Compound; Space group; Case; Functional; Remark; Result
gas-phase reaction e + Mo(OH)4 → OH⁺ + Mo(OH)3 + 2e; -; -; CCSD(T)//ωB97X-D3(BJ); not checked against measurements; 0 K thermochemical limit for the reaction 16.50 eV
a-InGaZnO (In:Ga:Zn = 1:3:6); -; "Zn atom (with a share of the trapped electrons; neighbours O at 2.00, 2.07 and 2.21 Å; nearest metal Zn at 2.58 Å; 1.59 Å from the defect) at an O vacancy (charge 0; the missing O was bonded to 1 Ga and 3 Zn; nearest metals Zn at 1.4 Å, Zn at 1.6 Å, Zn at 2.0 Å, Ga at 2.5 Å and Zn at 2.9 Å)"; r2SCAN ΔSCF; "not checked against measurements; a learned potential made the glass"; core-electron binding energy shift ΔCEBE of Zn 2p from the Zn mean in the defect-free film 0.08 eV
4H-silicon carbide; -; nearest-neighbor As_Si–C_i pair, 4H polytype, charge 0, spin 1/2, on the hexagonal site of Si, about Cs symmetry, nucleus: As with 4 C at 1.77 to 1.93 Å, part of the defect, 1.77 Å from the atom with the most spin; DD-PBE0 on HSE06 geometries; -; "⁷⁵As nuclear quadrupole coupling constant -102 MHz; atomic spin population (Voronoi partitioning) 0.018 electrons"
NiCl2(10-14) with one added NiCl2 unit; -; reaction Ni* + 2 Cl* + 2 pyridine(g) → NiCl2(py)2(g) (py = pyridine) at the added Ni atom (originally bonded to 4 Cl), surface area of 1.44 nm² per cell; ωB97M-V//r2SCAN+rVV10; "not checked against measurements; a structure isn't fully relaxed; another spin state is close in energy"; overall energy of reaction per atom etched -1.18 eV
a-InGaZnO (In:Ga:Zn = 2:2:1); -; In atom (bonded to 6 O at 2.09 to 2.39 Å), melt-quench model no. 6, without defects; HSE06 on r2SCAN geometries; "such values missed their lab check, which had only other elements; a learned potential made the glass"; ¹¹⁵In C_Q 235 MHz
gaseous ZnPh; -; name: phenylzinc; ωB97M-V//ωB97X-D3(BJ); not checked against measurements; "first vertical ionization energy 7.22 eV; IE_ad 7.10 eV; electron affinity (vertical) 1.04 eV; adiabatic electron affinity 1.18 eV; anion vertical detachment energy 1.34 eV"
La3Nb2N6; I4/mmm; structure optimized with r2SCAN; LAK; -; average Fermi velocity 6.07 ×10⁵ m/s
the gas-phase ion-pair formation e⁻ + Ru(CO)4(NMe3) → Ru(CO)4⁻ + NMe3⁺ + e⁻; -; -; B2GP-PLYP-D3(BJ)//ωB97X-D3(BJ); not checked against measurements; 0 K thermochemical limit for the reaction 6.92 eV